Simulation summary

HfS2 (P63/mmc), F on S's site, in the growth that favours it most
functional: r2SCAN+rVV10 with HSE06 band edges
formation energy with Fermi level at valence band top (charge +1): -0.68 eV
formation energy with Fermi level at valence band top (charge 0): 1.17 eV

monoclinic Ba$_8$In$_8$O$_{19}$ (Cm), self-trapped hole (STH)
functional: r²SCAN
trapping energy: 0.62 eV
level above valence band: 1.40 eV
distortion energy: 0.78 eV

gallium monophosphide (GaP), migration of the Si interstitial, charge state +2
functional: CCSD(T) embedded in RPA+
remark: The region's orbitals weren't clearly set apart from the rest in both structures, so the two regions may not be alike; The program warned of embedding_orbital_count_uncertain
migration barrier (in all three dimensions): 0.97 eV

tetragonal RuZn$_3$ (I4/mmm), (114) surface plane, top layer RuZn$_3$, then RuZn$_3$
functional: r²SCAN
tensile surface stress averaged over directions: 3.0 N/m